Simulation summary

At the DFT-r2SCAN level, Ba3Mo4O13 (I4/mmm) shows a cell volume per atom of 13.4 A^3/atom.